DFT results

| formula | symmetry | case | method | remark | result |
|---|---|---|---|---|---|
| Fe2Pt2PdNi | Cm | +3.6% uniaxial strain along [100] | PET-OMat-S (machine-learned potential) | - | energy relative to the unstrained cell -1.204 meV/atom; uniaxial stress, positive in tension 3.983 GPa |
| SiO2 | I4/mmm | -3% uniaxial strain along [100] | GGA-PBEsol | - | energy relative to the unstrained cell 0.338 meV/atom; uniaxial stress, positive in tension -0.423 GPa |
| Ga4SbAs3 | P-43m | uniaxial strain ε = +1.5% along [110] | PET-OMAD-S (machine-learned potential) | - | energy relative to the unstrained cell 1.520 meV/atom; uniaxial stress, positive in tension 1.335 GPa |
| Ga4AlP5 | Imm2 | -1.5% (010) biaxial strain | PET-OMat-S (machine-learned potential) | - | energy relative to the unstrained cell 5.106 meV/atom; mean in-plane stress, positive in tension -2.618 GPa |
| Ti3HfCN3 | Amm2 | +0.75% (100) biaxial strain | GFN1-xTB (tight binding) | - | energy relative to the unstrained cell 1.477 meV/atom; mean in-plane stress, positive in tension 2.942 GPa |
| Ga2AlP3 | Cmc21 | +2.4% (100) biaxial strain | PET-OMat-S (machine-learned potential) | - | energy relative to the unstrained cell 12.43 meV/atom; mean in-plane stress, positive in tension 3.866 GPa |
| YPbPS | P4/mmm | -3% (001) biaxial strain | r2SCAN+rVV10 | - | energy relative to the unstrained cell 32.97 meV/atom; mean in-plane stress, positive in tension -7.777 GPa |
| Sc4AlGaN6 | C2/m | (001)-plane biaxial strain: +2.4%, cell clamped out of plane | PET-OMat-S (machine-learned potential) | - | energy relative to the unstrained cell 18.72 meV/atom; mean in-plane stress, positive in tension 10.96 GPa |
| Cd7SSe2Te4 | Cm | -1.6% (001) biaxial strain | GGA-PBE | - | energy relative to the unstrained cell 2.538 meV/atom; mean in-plane stress, positive in tension -0.698 GPa |
| NaCdSb | Pnma | +0.8% (001) biaxial strain | MACE-MPA-0 (machine-learned potential) | - | energy relative to the unstrained cell 0.506 meV/atom; mean in-plane stress, positive in tension 0.363 GPa |
| W2S3Se | Cm | +2% (100) biaxial strain | PBE0 | doubtful: it includes the strain energy of another functional's geometry | energy relative to the unstrained cell 11.86 meV/atom |
| cubic BaTiO3 | Pm-3m | -2.4% uniaxial strain along [111] | GGA-PBEsol | - | energy relative to the unstrained cell 7.101 meV/atom; uniaxial stress, positive in tension -7.684 GPa |
| SnSi3S8 | C2 | [010], [001] shear strain component = +5.4% | PET-OMat-S (machine-learned potential) | - | energy relative to the unstrained cell 5.237 meV/atom; shear stress 1.247 GPa |
| HfCo6Ge6 | P6/mmm | -1.2% (0001) biaxial strain | PET-OMat-S (machine-learned potential) | - | energy relative to the unstrained cell 4.256 meV/atom; mean in-plane stress, positive in tension -4.449 GPa |
| NiClI | - | sheet, under an in-plane biaxial strain of +1.2% | MACE-MPA-0 (machine-learned potential) | - | energy relative to the unstrained cell 1.754 meV/atom; mean in-plane stress, positive in tension 0.556 N/m |
| TiSiC2 | Cm | (001)-plane biaxial strain: +1.6%, cell clamped out of plane | PET-OMat-S (machine-learned potential) | - | energy relative to the unstrained cell 7.549 meV/atom; mean in-plane stress, positive in tension 6.168 GPa |
| Sr2TiSnO6 | I4/m | uniaxial strain ε = -1.6% along [100] | GGA-PBEsol | - | energy relative to the unstrained cell 2.290 meV/atom; uniaxial stress, positive in tension -3.688 GPa |
| Co3NiSi8 | I4/mmm | uniaxial strain ε = -0.75% along [110] | GFN1-xTB (tight binding) | - | energy relative to the unstrained cell 0.235 meV/atom; uniaxial stress, positive in tension -0.684 GPa |
| HgTe | F-43m | [110], [001] shear strain component = +3% | Stillinger-Weber (force field) | - | energy relative to the unstrained cell 1.662 meV/atom; shear stress 0.519 GPa |
| OsRuAs4 | P2/m | +1.5% uniaxial strain along [001], other dimensions held | GGA-PBE | - | energy relative to the unstrained cell 4.391 meV/atom; uniaxial stress, positive in tension 5.508 GPa |
| brookite TiO2 | - | uniaxial strain ε = -2% along [001] | Buckingham (force field) | - | energy relative to the unstrained cell 2.775 meV/atom; uniaxial stress, positive in tension -4.237 GPa |
| Sc2AlInN4 | Pmm2 | -2.4% biaxial strain in the (001) plane | SevenNet-l3i5 (machine-learned potential) | - | energy relative to the unstrained cell 16.41 meV/atom; mean in-plane stress, positive in tension -9.972 GPa |
| orthorhombic Ca2Ge | - | (001)-plane biaxial strain: -1.5%, cell clamped out of plane | r²SCAN | - | energy relative to the unstrained cell 3.998 meV/atom; mean in-plane stress, positive in tension -1.406 GPa |
| Ga3AlAs4 | P3m1 | +3.6% [0001] uniaxial strain, lateral dimensions fixed | GFN1-xTB (tight binding) | - | energy relative to the unstrained cell 10.27 meV/atom; uniaxial stress, positive in tension 3.779 GPa |
| W3GeSi5 | Fmm2 | (001)-plane biaxial strain: +4.5%, cell clamped out of plane | PET-MAD-S 1.6 (machine-learned potential) | - | energy relative to the unstrained cell 71.68 meV/atom; mean in-plane stress, positive in tension 17.13 GPa |
| stannite Cu2ZnSnSe4 | - | +1% (100) biaxial strain | GGA-PBE | - | energy relative to the unstrained cell 0.932 meV/atom; mean in-plane stress, positive in tension 0.630 GPa |
| delafossite CuRhO2 | - | +1.5% (0001) biaxial strain | SevenNet-0 (machine-learned potential) | - | energy relative to the unstrained cell 3.196 meV/atom; mean in-plane stress, positive in tension 2.700 GPa |
| RuAl2 | I4/mmm | -0.5% (001) biaxial strain | GGA-PBEsol | - | energy relative to the unstrained cell 0.805 meV/atom; mean in-plane stress, positive in tension -1.681 GPa |
| InGaO3 | Cm | -2.4% biaxial strain in the (010) plane, other dimensions held | GGA-PBEsol | - | energy relative to the unstrained cell 13.10 meV/atom; mean in-plane stress, positive in tension -7.592 GPa |
| Ni3Sn2Sb2 | C2/m | +1% (100) biaxial strain | PET-OMAD-S (machine-learned potential) | - | energy relative to the unstrained cell 1.690 meV/atom; mean in-plane stress, positive in tension 1.483 GPa |
| InGaSTe | Pmn21 | uniaxial strain ε = -3% along [100] | GGA-PBEsol | - | energy relative to the unstrained cell 4.518 meV/atom; uniaxial stress, positive in tension -1.895 GPa |
| Sc2In2GaN5 | R3m | +0.5% biaxial strain in the (0001) plane | MACE-MPA-0 (machine-learned potential) | - | energy relative to the unstrained cell 0.731 meV/atom; mean in-plane stress, positive in tension 1.972 GPa |